β-Si₃N₄(0001) surface with 6.0 NH₂ groups and 6.0 NH groups per nm², etch step (*N)2(*NH)Si(OH) + HF(g) + H2O(g) → (*N)2SiF(OH)···*NH2 + H2O(g) (HF adding across the Si-N back bond (to *NH), with H2O as the proton's relay), cell area 1.50 nm² by r²SCAN+rVV10 (remark: a proton is already shared or passed in the adsorbed state) -> zero-point correction to the activation barrier (from the adsorbed state) -0.07 eV, zero-point correction to the co-adsorption energy of both molecules before reaction 0.14 eV
otherwise clean InAs(001) with the β2(2×4) reconstruction, reaction CH3* + H* → CH4(g) (recombinative desorption) at a threefold atom at the trench's edge and the dimer atom that it bears (In-CH3 and As-H), 2.96 nm² supercell by r²SCAN+rVV10 -> zero-point correction to the activation barrier -0.09 eV, zero-point correction to the reaction energy (to the separated products) 0.04 eV